DFT results

Crystal, Space group, System, Functional, Remark, ΔHf [eV atom⁻¹], experimental value
LaIn2, Imma, -, DFT (PBE), doubtful: it includes the strain energy of another functional's geometry, -0.54, -
tetragonal Rb₂AgSbI₆, "P4/mmm, #123", -, PBE+D3(BJ), doubtful: it includes the strain energy of another functional's geometry, -1.00, -
KMoSO, R3m, -, DFT (PBEsol), -, -1.09, -
orthorhombic Ir₂RuPtSi₈, "Pmm2, #25", -, DFT (PBEsol), doubtful: it includes the strain energy of another functional's geometry, -0.51, -
tetragonal CoCuAl₂, "P4/mmm, #123", -, DFT (PBE), -, -0.40, -
monoclinic Pt₃Ni₄, "C2/m, #12", "spin-polarized, FM", DFT (PBE), -, -0.03, -
monoclinic Hg₂Zn₂S₃Se, "Pm, #6", -, PBE+D3, -, -0.49, -
monoclinic ordered Zr₀.₅Ti₀.₅Si₂, "P2/c, #13", -, SevenNet-0 (machine-learned potential), -, -0.59, -
LaIr2, Fd-3m, -, PET-OMat-S (machine-learned potential), -, -0.73, -
rhombohedral AlScFe₂O₆, "R3, #146", -, DFT (PBEsol), -, -2.31, -
orthorhombic ZrSiO₄, "Pmmm, #47", -, MACE-MPA-0 (machine-learned potential), -, -2.85, ZrSiO4 (phase not stated): formation enthalpy = -2033.4 kJ/mol (298 K)
SbNbO4, P4/mmm, -, DFT (PBEsol), -, -1.97, -
rhombohedral SnSi₆C₇, "R3m, #160", -, DFT (PBE), -, -0.03, -
tetragonal HfVO₄, "I4̄m2, #119", -, DFT (PBE), doubtful: it includes the strain energy of another functional's geometry, -2.89, -
tetragonal PbSiGe₂, "P4̄m2, #115", -, PET-OMAD-S (machine-learned potential), -, 0.21, -
orthorhombic Mg₆SnAs, "Amm2, #38", -, DFT (PBEsol), -, -0.13, -